{"formula": "Zr₅Mn₄Ir", "sg": "P4/mmm, No. 123", "xc": "r2SCAN meta-GGA", "imaginary part of the interband dielectric function at 3 eV": 15, "imaginary part of the interband dielectric function at 5 eV": 9.6}
{"formula": "NdAgSn", "sg": "P6₃mc, No. 186", "xc": "r2SCAN meta-GGA", "imaginary part of the interband dielectric function at 0.5 eV": 2.3, "imaginary part of the interband dielectric function at 0.75 eV": 13, "imaginary part of the interband dielectric function at 1 eV": 18, "imaginary part of the interband dielectric function at 1.25 eV": 17, "imaginary part of the interband dielectric function at 1.5 eV": 18, "imaginary part of the interband dielectric function at 2 eV": 26}
{"formula": "Hf₃Ni₂PdAl₃", "sg": "P6̄2m, No. 189", "xc": "r2SCAN meta-GGA", "imaginary part of the interband dielectric function at 3 eV": 15, "imaginary part of the interband dielectric function at 5 eV": 10}
{"formula": "HfRhZnAl", "sg": "F4̄3m, No. 216", "xc": "r2SCAN meta-GGA", "imaginary part of the interband dielectric function at 3 eV": 19, "imaginary part of the interband dielectric function at 5 eV": 17}
{"formula": "Mg₃NiAg₂In₃", "sg": "P6̄2m, No. 189", "xc": "r2SCAN meta-GGA", "imaginary part of the interband dielectric function at 0.5 eV": 102, "imaginary part of the interband dielectric function at 0.75 eV": 62, "imaginary part of the interband dielectric function at 1 eV": 38, "imaginary part of the interband dielectric function at 1.25 eV": 34, "imaginary part of the interband dielectric function at 1.5 eV": 22, "imaginary part of the interband dielectric function at 2 eV": 32}
{"formula": "CaRh2P2", "sg": "I4/mmm", "xc": "r2SCAN meta-GGA", "imaginary part of the interband dielectric function at 3 eV": 13, "imaginary part of the interband dielectric function at 5 eV": 6.4}
{"formula": "Ca₂Zn₄AlSi₃", "sg": "P4̄m2, No. 115", "xc": "r2SCAN meta-GGA", "imaginary part of the interband dielectric function at 0.5 eV": 18, "imaginary part of the interband dielectric function at 0.75 eV": 18, "imaginary part of the interband dielectric function at 1 eV": 16, "imaginary part of the interband dielectric function at 1.25 eV": 12, "imaginary part of the interband dielectric function at 1.5 eV": 10, "imaginary part of the interband dielectric function at 2 eV": 18}
{"formula": "Ti₄AsN₃", "sg": "P6₃/mmc, No. 194", "xc": "r2SCAN meta-GGA", "imaginary part of the interband dielectric function at 0.5 eV": 89, "imaginary part of the interband dielectric function at 0.75 eV": 63, "imaginary part of the interband dielectric function at 1 eV": 68, "imaginary part of the interband dielectric function at 1.25 eV": 48, "imaginary part of the interband dielectric function at 1.5 eV": 39, "imaginary part of the interband dielectric function at 2 eV": 18}
{"formula": "ScAl2Si", "sg": "I4/mmm", "xc": "r2SCAN meta-GGA", "imaginary part of the interband dielectric function at 0.5 eV": 37, "imaginary part of the interband dielectric function at 0.75 eV": 29, "imaginary part of the interband dielectric function at 1 eV": 32, "imaginary part of the interband dielectric function at 1.25 eV": 29, "imaginary part of the interband dielectric function at 1.5 eV": 33, "imaginary part of the interband dielectric function at 2 eV": 29}
{"formula": "Sc5Ge3S", "sg": "P63/mcm", "xc": "r2SCAN meta-GGA", "imaginary part of the interband dielectric function at 0.5 eV": 35, "imaginary part of the interband dielectric function at 0.75 eV": 30, "imaginary part of the interband dielectric function at 1 eV": 28, "imaginary part of the interband dielectric function at 1.25 eV": 18, "imaginary part of the interband dielectric function at 1.5 eV": 16, "imaginary part of the interband dielectric function at 2 eV": 19}
{"formula": "RhPdZnGa", "sg": "F4̄3m, No. 216", "xc": "r2SCAN meta-GGA", "imaginary part of the interband dielectric function at 0.5 eV": 32, "imaginary part of the interband dielectric function at 0.75 eV": 24, "imaginary part of the interband dielectric function at 1 eV": 17, "imaginary part of the interband dielectric function at 1.25 eV": 14, "imaginary part of the interband dielectric function at 1.5 eV": 13, "imaginary part of the interband dielectric function at 2 eV": 13}
{"formula": "Ba₂AgGa₂", "sg": "C2/m, No. 12", "xc": "r2SCAN meta-GGA", "imaginary part of the interband dielectric function at 3 eV": 6.9, "imaginary part of the interband dielectric function at 5 eV": 5.1}